r2SCAN meta-GGA run on FePt2V (space group No. 59) (remark: doubtful) finished: average DOS within approximately ±0.2 eV of the Fermi level = 0.487 states/eV per atom, spin polarization near the Fermi level = -12.44 %, maximum local spin moment = 2.995 Bohr magnetons
HSE06 hybrid DFT run on (100) CoCuNi surface (space group No. 129), 6.2 Å film finished: average DOS within approximately ±0.2 eV of the Fermi level = 0.302 states/eV per atom, spin polarization near the Fermi level = -35.41 %, maximum local spin moment = 2.100 Bohr magnetons
BEEF-vdW run on Sr2PdAuIn4 (space group Amm2), (010) surface, 11.4 Å film (remark: doubtful) finished: average DOS within approximately ±0.2 eV of the Fermi level = 0.575 states/eV per atom
HISS run on iron monoarsenide (FeAs), (001) film, about 9 Å thick, with P for the outermost As finished: average DOS within approximately ±0.2 eV of the Fermi level = 0.204 states/eV per atom, spin polarization near the Fermi level = 43.55 %, maximum local spin moment = 2.907 Bohr magnetons